Calculations on tetragonal BaFe2PAs (space group I4mm, no. 107) (+3.6% uniaxial deformation along [110]) with PET-OMat-S (machine-learned potential) yield a volume of 19.5 Å³/atom. With PBE+U, we obtain for orthorhombic Ca2NiAlO5 (space group Ima2, no. 46) a net magnetic moment of 0.11 μB/atom. With GGA-PBEsol, we obtain for tetragonal GeSc2S2Te2 (space group I-4m2, no. 119) a formation energy of -0.99 eV/atom. With HSE, we obtain for orthorhombic Cu3TaAs2I2 (space group Cmm2, no. 35) a computed band gap of 1.06 eV.